First-principles data

Formula  System  Theory  Remark  Result
bare Cu(111)  reaction [C4H9S]* + RuCpEt(CO)2 → Et* + [C4H9S]Ru(C5H5)(CO)2 (RuCpEt(CO)2 = dicarbonyl(cyclopentadienyl)(ethyl)ruthenium) at a full inhibitor layer of butanethiol (bound by BuSH → C4H9S* + ½ H2; 6.1 per nm²), less one molecule per cell,, 1.48 nm² cell  optB88-vdW//r2SCAN+rVV10  not checked against measurements; from a constrained structure, not a true saddle  ΔETS (vs. separated reactants) 3.78 eV; barrier height measured from the adsorbed state 4.51 eV
amorphous Si3N4 with 4.3 NH2 and 4.3 NH per nm²  reaction [C8H17O3P]H* + HfCl4 → [C8H17O3P]HfCl3* + HCl at a full inhibitor layer of octylphosphonic acid (bound by OctPO3H2 + NH2* → PC8H18O3* + NH3; 4.3 per nm²), less one molecule per cell,, 1.16 nm² cell  r2SCAN+rVV10  not checked against measurements; from a constrained structure, not a true saddle; its edge-sharing tetrahedra may be unusually reactive; one patch of a glass that a learned potential made; the reference layer relaxed to a lower form; the slab has a lower form; the top may be a constrained point on the way into the layer  ΔETS (vs. separated reactants) -0.18 eV
pristine Mo(110)  reaction MoF6 → MoF4* + F* + F* at a full inhibitor layer of butanal (bound by butanal → C4H7O* + ½ H2; 5.9 per nm²), 1.54 nm² surface unit cell  r2SCAN+rVV10  not checked against measurements; the inhibitors move aside, over an unknown barrier; the top may be a constrained point on the way into the layer  ΔETS (vs. separated reactants) -0.06 eV
pristine Ru(0001)  reaction Hf(NMe2)4 → C8H23HfN4* + H* (by C-H scission; Hf(NMe2)4 = tetrakis(dimethylamido)hafnium) at a full inhibitor layer of phenol (bound by phenol → C6H5O* + ½ H2; 2.5 per nm²), less one molecule per cell,, 1.57 nm² surface unit cell  optB88-vdW//r2SCAN+rVV10  not checked against measurements; an unconfirmed saddle  ΔETS (vs. separated reactants) -0.47 eV; barrier height measured from the adsorbed state 0.73 eV; ΔETS = ETS(with inhibitor) − ETS(without inhibitor), best site on each surface 2.25 eV